According to rMS-RPBEl, CaMgAg3AuIn2 (R3m) (ordered R3m structure with 50% unlike-atom pairs) (remark: doubtful: it includes the strain energy of another functional's geometry) has a heat of formation of -0.31 eV per atom.